Calculated properties

Within r2SCAN meta-GGA, strontium scandium indium oxide (Sr2ScIn3O8) (Cm, no. 8) is found to have an average electron effective mass of 0.36 m_e.

intermetallic WCuAl2 (I4/mmm, no. 139) was studied in MACE-MPA-0 (machine-learned potential), where its V/N equals 14 A^3/atom.

barium hafnium zirconium oxide (Ba3HfZr2O9) (P-3m1, no. 164) (applied [0001]–[11-20] shear of +2.25%) was studied in HSE06 hybrid DFT, where its mean NN distance equals 2.255 Å, its shortest bond length from O to its first coordination sphere equals 2.070 Å and its maximum first-shell O–neighbour separation r_max equals 2.117 Å.

intermetallic SrCo2In2 (I4/mmm, no. 139) was studied in BEEF-vdW, where its calculated E_gap equals 0.0 eV.

Within r2SCAN meta-GGA, cesium potassium palladium chloride (CsKPdCl4) (Pmmm, no. 47) (biaxial ε∥ = +1.5%, (001) plane) is found to have an ε(0) of 5.

NaLiSn2F6 (R3) was studied in HISS+SOC (remark: doubtful; without LO-TO splitting), where its top zone-centre optical mode equals 482 1/cm.

Within MACE-MPA-0 (machine-learned potential), intermetallic Ni6HfAl (P-6m2, no. 187) (remark: without LO-TO splitting) is found to have a top zone-centre optical mode of 267 1/cm.

Within HSE06 hybrid DFT, Li2Ba2ZrSeS4 (C2/m, no. 12) is found to have a calculated E_gap of 1.5 eV.